| Formula | Symmetry | System | measured | Method | E_form [eV atom⁻¹] |
|---|---|---|---|---|---|
| cubic sodium bismuthide | - | - | Na3Bi (P63/mmc): formation enthalpy = -190.5 kJ/mol | r²SCAN | -0.49 |
| B₂BaH₂O₅ | Cm | - | - | GGA-PBE | -2.17 |
| Lu2Fe14Co3 | R-3m | - | - | r²SCAN | -0.07 |
| CGd₂I₂ | P3̄m1 | - | - | r2SCAN+rVV10 | -1.13 |
| Br₆MoTl₂ | C2/m | - | - | r2SCAN+U | -0.84 |
| AlLu₃O₆ | P2₁/c | - | - | HSE | -3.45 |
| lead phosphate | Cm | - | Pb3(PO4)2 (C2/c): formation enthalpy = -620.3 kcal/mol (single crystal, 298 K) | r2SCAN+rVV10 | -2.10 |
| sodium hexafluorophosphate | P3̄1c | - | - | r²SCAN | -2.96 |
| CeCoPa2O8 | P42/nnm | - | - | r2SCAN+U | -3.47 |
| Al₃Re₂Si | C2 | no spin | - | r²SCAN | -0.37 |
| Be₂F₂O | Cmc2₁ | - | - | r²SCAN | -3.25 |
| CdLi₂Sb₂Zn | I4̄2d | - | - | r2SCAN+rVV10 | -0.44 |
| LiBiS2 | R-3m | - | - | HSE | -0.77 |
| LiO₆OsW | P4₂nm | - | - | r²SCAN | -1.84 |
| YAgTe2 | R-3m | - | - | r²SCAN | -1.03 |
| KLuO₄Ti | P4/nmm | - | - | HSE | -3.08 |